Computed values

| crystal | symmetry | case | method | remark | result |
|---|---|---|---|---|---|
| elementary step Al(C2H5)2F* → Al(C2H5)2* + F* on the Al-terminated (110) surface of γ-TiAl | - | - | harmonic transition-state theory on rev-vdW-DF2 | this method missed its lab check on barriers; a reactant or product has no intact minimum | log10 of the rate constant of the forward reaction in s⁻¹ at 200 °C 7.8; log10 of the rate constant of the forward reaction in s⁻¹ at 300 °C 8.8; log10 of the rate constant of the forward reaction in s⁻¹ at 400 °C 9.4; log10 of the reaction probability per incident gas molecule at 300 °C 0.0 |
| *AlH3F → *AlH3 + *F on the Al/Ir-terminated IrAl(110) facet | - | - | r²SCAN+rVV10//rev-vdW-DF2 | this method puts whole depositions too far uphill; a bond is so stretched that an adsorbate may be little more than its pieces | reaction energy with each species adsorbed separately 1.31 eV |
| OH-terminated α-cristobalite SiO2(101) with 4.9 single Si-OH groups per nm² | - | band of the Hf-O stretch of OH bonded to Hf (mixed with the motion of the slab's own bonds; the highest in wavenumber of 3 such; one mode per cell) at the reacting site before the step Hf-O-H* + HfCl4 → Hf-O-HfCl3* + HCl (earlier: HfCl4 binds at O-H and loses Cl as HCl, then H2O replaces the grafted group's Cl with OH, releasing HCl (three times)), computational cell 1.6 nm² in area | rev-vdW-DF2 | not checked against measurements; less sure, as it couples to atoms that were held | per-cell infrared absorption intensity for light polarized normal to the surface 7.9 km/mol |
| SiMe2(NMe2)2 adsorbed on hydroxylated anatase TiO2(001), with 4.7 terminal OH per nm² | - | coverage 0.78 × 10¹⁴ cm⁻², molecular state | r²SCAN+rVV10 | the real surface's reconstruction is left out; at best metastable, as a reacted form is lower in r2SCAN+rVV10 | closest bonding distance of adsorbate N to surface Ti 2.39 Å; largest adsorption-induced change in Si-N bond length 0.107 Å; largest adsorption-induced change in C-N bond length 0.042 Å; largest adsorption-induced change in Si-C bond length -0.021 Å |
| Cp adlayer on Si-terminated CoSi2(111) | - | slab area 1.49 × 10⁻¹⁴ cm² per cell | RPBE//rev-vdW-DF2 | not checked against measurements; the thin slab's top layer has slid | mean formation energy per adsorbate at 3.4 per nm², against CH4(g) and H2(g) 7.17 eV |
| amorphous Si3N4 with 4.3 NH2 and 4.3 NH per nm² | - | AsH3 adsorbed, 1.16 nm² cell | transition-state theory on r²SCAN+rVV10 | not checked against measurements; one patch of a glass that a learned potential made; the slab has a lower form | Arrhenius E_des for intact molecular desorption at 250 °C 0.28 eV; log10 of the pre-exponential for desorption of the adsorbed molecule without reaction, in s⁻¹, at 250 °C 14.9; log10[k_des,mol (s⁻¹)] at 150 °C 11.6; log10[k_des,mol (s⁻¹)] at 250 °C 12.2; log10[k_des,mol (s⁻¹)] at 350 °C 12.6; log10[k_des,mol (s⁻¹)] at 450 °C 12.9 |
| rutile TiO2 supercell (8 formula units) with 1 S substituting for O | - | stress-free, space group Cm, the ideal rutile cell's axes a ≤ b | PBEsol | not checked against measurements; undoped rutile TiO2 comes out much too soft; includes local shifts around the defects | avg. Ti polar shift ∥ a 0.119 Å; mean Ti polar displacement along the b axis 0.114 Å; mean polar off-centring of titanium along the c axis 0.000 Å |
| gas-phase dissociation Mo(tBu)F5 → Mo(tBu)F4 + F | - | - | ωB97M-V//ωB97X-D3(BJ) | not checked against measurements | bond cleavage energy at 0 K 3.22 eV |
| amorphous WO3 with 4.1 OH/nm² (model of the native oxide on W) | - | reaction O-H* + HfCpCl3 → O-Hf(C5H5)Cl2* + HCl (HfCpCl3 = trichloro(cyclopentadienyl)hafnium), surface cell area 1.46 nm², p = 10 Pa | transition-state theory on ωB97M-V//r²SCAN+rVV10 | r2SCAN+rVV10 missed its lab check on sticking probabilities; a lower path may exist; one patch of a glass that a learned potential made | log10(r_net / s⁻¹) per site at 150 °C, competing reactions neglected 3.4; log10(r_net / s⁻¹) per site at 250 °C, competing reactions neglected 2.7; log10(r_net / s⁻¹) per site at 350 °C, competing reactions neglected 1.8; log10(r_net / s⁻¹) per site at 450 °C, competing reactions neglected 1.2 |
| Cl-precovered Mo(110) (5.3 × 10¹⁴ Cl cm⁻²): H2* → 2 H* | - | slab area 1.12 × 10⁻¹⁴ cm² per cell | rev-vdW-DF2 | not checked against measurements | reaction energy with each species adsorbed separately -1.01 eV |
| amorphous oxide of In and Ga in the atomic ratio 3:1 | - | O atom (bonded to 4 In; 2.78 Å from the defect) at interstitial H (charge -1; as H on metal; nearest metals In at 1.8 Å, In at 2.1 Å, In at 3.1 Å, In at 3.5 Å and In at 3.7 Å) | HSE06 on r²SCAN geometries | such values missed their lab check; a learned potential made the glass; usually not the lowest form at this charge | ¹⁷O NMR quadrupolar coupling parameter C_Q 2.06 MHz |
| fluorinated bixbyite In2O3(111), with 3.4 F per nm² | - | reaction In* + F* + Ga(NMe2)3(g) → In(NMe2)* + GaF(NMe2)2(g) at a top In atom (originally bonded to 3 O and 3 F), 1.78 nm² cell | HSE06-D3(BJ)//r²SCAN+rVV10 | not checked against measurements | reaction energy for uptake of the ligand -0.04 eV |
| reduced-density amorphous InGaZnO4 (ρ = 5.53 g cm⁻³) | - | In atom (neighbours O at 2.08, 2.09, 2.17, 2.18 and 2.23 Å; nearest metal Ga at 2.96 Å; 4.73 Å from the defect) at an O vacancy holding one H (charge 0; as H on metal; the missing O was bonded to 3 In and 1 Ga; nearest metals In at 1.9 Å, Zn at 2.1 Å, In at 2.3 Å, Ga at 3.0 Å and Ga at 3.5 Å) | r2SCAN | a learned potential made the glass; this form is never the stable one in HSE06 | s-projected atomic spin population (PAW sphere) 0.004 electrons; α minus β p-electron population in the atom's PAW sphere 0.001 electrons; d-projected spin population within the atomic PAW sphere 0.001 electrons |
| cubic elemental silicon | Fd-3m | glide on (111) with slip vector 1/6[11-2], slip between the closely spaced atomic planes (glide set) | LDA on r²SCAN geometries | not checked against measurements | γ_us (normal relaxation only) 1776 mJ/m²; γ-surface energy at the full slip vector, atoms relaxed only perpendicular to the slip plane 36.2 mJ/m² |
| gas-phase reaction Ni(dmp)2 → Ni(dmp) + dmp | - | dmp: 3-dimethylaminopropyl | PBE0-D3(BJ) | not checked against measurements | bond dissociation energy at 298 K (as an enthalpy) 282.1 kJ mol⁻¹; reaction entropy at a temperature of 298 K and a pressure of 1 bar 254 J/(mol K) |
| amorphous MoO3 with 4.1 OH per nm² (a model of molybdenum's native oxide) | - | reaction AcOH → OAc* + H* (by O-H scission; AcOH = acetic acid), 1.46 nm² cell | HSE06-D3(BJ)//r²SCAN+rVV10 | r2SCAN+rVV10 missed its lab check on barriers; a lower path may exist; one patch of a glass that a learned potential made | reaction barrier from the adsorbed state 0.63 eV; E_TS relative to the separated reactants -0.29 eV |